First-principles data

- RuRh2Al8 [Immm]: r2SCAN colour CIELAB (L*) 71, colour CIELAB (a*) -1, colour CIELAB (b*) -5, colour CIELAB (C*) 5
- SrPt2As2 [P4/nmm]: r2SCAN reflectance (450 nm) 36 %, reflectance (550 nm) 46 %, reflectance (633 nm) 55 %, reflectance (650 nm) 58 %
- Ni2RuIr [Cm]: r2SCAN mean Bader basin volume (Ni) 10.2 Å³, mean Bader basin volume (Ru) 13.4 Å³, mean Bader basin volume (Ir) 15.3 Å³
- TaV4W3 [Pmmm]: r2SCAN volume 14.7 Å³ per atom
- C12H12O6P2Pb [C2/c]: r2SCAN+rVV10 electron mass (along b) 4.1 m_e, electron mass (at 2° from the normal to the ab plane) 13 m_e, electron mass (at 2° from a) 38 m_e
- Y2CuSn [Amm2]: r2SCAN interband ε2 (3 eV) 8.3, interband ε2 (5 eV) 10
- C26H30I6N4S2 [P-1]: r2SCAN+rVV10 mean Bader charge (C) 0.14 e, mean Bader charge (H) 0.05 e, mean Bader charge (N) -1.25 e, mean Bader charge (S) 0.61 e, mean Bader charge (I) -0.25 e
- La3Si2O8F [C2/c]: r2SCAN mean electron effective mass 5.30 electron masses
- Rb3MnS3 [P21/c]: r2SCAN+rVV10 electrons per atom (filled shells, Rb 4p) 6.0, band centre from the valence band top (filled shells, Rb 4p) -10.96 eV, electrons per atom (filled shells, Mn 3d) 5.4, band centre from the valence band top (filled shells, Mn 3d) -2.60 eV, electrons per atom (filled shells, S 3p) 5.1, band centre from the valence band top (filled shells, S 3p) -1.93 eV
- PuSe2I2 [P-1]: r2SCAN+rVV10 hole mass (at 13° from [1−10]) 4.5 m_e, hole mass (at 13° from [10−1]) 14 m_e, hole mass (at 3° from [111]) 29 m_e
- Au2BiAs [R-3m]: r2SCAN volume 22.2 Å³ per atom
- Ba2CaPd2 [Immm]: r2SCAN permittivity at 633 nm (ε1) -0.92, permittivity at 633 nm (ε2) 12